Simulation summary

Formula  Symmetry  System  Method  Remark  Result
ordered GeSe0.5Te0.5  -  two-dimensional structure  rev-vdW-DF2  -  hole effective mass (harmonic mean over directions) 0.125 m_0
AlInO3  R3c, no. 161  -  PW91  -  hole effective mass (harmonic mean over directions) 2.691 m_0
MgSn5O6  P4mm, no. 99  biaxial ε_∥ = +0.75%, (001) plane  r²SCAN+D3(BJ)  -  hole effective mass (harmonic mean over directions) 1.417 m_0; ΔE vs. the undeformed cell 1.019 meV per atom; ⟨σ_∥⟩ (tension positive) 1.400 GPa
ordered In0.75Ga0.25Te  P3m1, no. 156  biaxially strained by -3% in the (0001) plane, cell otherwise fixed  PBE+D3(BJ)  -  hole effective mass (harmonic mean over directions) 0.199 m_0; ΔE vs. the undeformed cell 16.14 meV per atom; ⟨σ_∥⟩ (tension positive) -2.568 GPa
SnZrPb2O6  Amm2, no. 38  biaxial ε_∥ = -2%, (001) plane  PBE  -  hole effective mass (harmonic mean over directions) 0.609 m_0
Pb2ZrTiO6 (PZT 50/50)  P4mm, no. 99  biaxial ε_∥ = +2.4%, (001) plane  PBE  -  hole effective mass (harmonic mean over directions) 0.572 m_0
SnSi2O6  C2, no. 5  biaxial ε_∥ = -1.6%, (001) plane  revTPSS  -  hole effective mass (harmonic mean over directions) 2.971 m_0; ΔE vs. the undeformed cell 2.389 meV per atom; ⟨σ_∥⟩ (tension positive) -0.927 GPa
Ta3VO10  Amm2  -  PBEsol  doubtful  hole effective mass (harmonic mean over directions) 5.800 m_0
Al2LuLaO6  R32, no. 155  biaxial ε_∥ = -2.4%, (0001) plane  rSCAN  doubtful  hole effective mass (harmonic mean over directions) 1.476 m_0
Pb2LiCsCl6  P4/mmm, no. 123  -  PBEsol  -  hole effective mass (harmonic mean over directions) 0.223 m_0
AlScSi2O7  C2, no. 5  -  r2SCAN  -  hole effective mass (harmonic mean over directions) 2.503 m_0; arithmetic mean of the Voigt and Reuss shear moduli 81.90 GPa; VRH Young's modulus 213.6 GPa; Voigt-Reuss-Hill Poisson ratio ν_VRH 0.304; longitudinal sound speed in the polycrystalline material 9.150 km/s
ordered Ga0.2Al0.8P  Imm2, no. 44  -  PBEsol  -  hole effective mass (harmonic mean over directions) 0.315 m_0; arithmetic mean of the Voigt and Reuss shear moduli 46.99 GPa; VRH Young's modulus 119.3 GPa
β-lead fluoride  -  biaxially strained by +2.4% in the (001) plane, cell otherwise fixed  vdW-DF  doubtful  hole effective mass (harmonic mean over directions) 2.829 m_0
Ga3AlB4N4P4  P-6m2, no. 187  biaxial ε_∥ = +3%, (0001) plane  PBE+D3  doubtful: the gap is so narrow that the bands may be inverted  hole effective mass (harmonic mean over directions) 1.131 m_0
NbK3O8  I-42m, no. 121  biaxial ε_∥ = +2%, (110) plane  PBEsol  doubtful  hole effective mass (harmonic mean over directions) 3.861 m_0
Ga2InN3  P63mc, no. 186  biaxial ε_∥ = -1%, (0001) plane  PBE  -  hole effective mass (harmonic mean over directions) 0.242 m_0; ΔE vs. the undeformed cell 2.623 meV per atom; ⟨σ_∥⟩ (tension positive) -3.212 GPa
vacancy-ordered double perovskite cesium tellurium chloride  -  -  LDA  -  hole effective mass (harmonic mean over directions) 2.236 m_0
ordered Ge0.125Si0.875C  P3m1, no. 156  -  PBEsol  -  hole effective mass (harmonic mean over directions) 0.622 m_0
Pt3Ti3Ge2Si  C222, no. 21  -  PBE  -  hole effective mass (harmonic mean over directions) 0.688 m_0; E − E(I-4m2 ordering) -0.576 meV per atom
Li2HfF6  P-31m  -  LDA  doubtful  hole effective mass (harmonic mean over directions) 1.905 m_0
MoSeTe  R3m, no. 160  -  LDA  -  hole effective mass (harmonic mean over directions) 1.058 m_0
ordered Ge0.5Si0.5O2  P-6m2, no. 187  -  r2SCAN  doubtful  hole effective mass (harmonic mean over directions) 1.856 m_0
AlTaO4 (aluminum tantalate)  P-4m2, no. 115  pressure: 12 GPa  PBE  doubtful  hole effective mass (harmonic mean over directions) 1.071 m_0
Sc2Ge2Se5  P-3m1  -  rev-vdW-DF2  -  hole effective mass (harmonic mean over directions) 0.672 m_0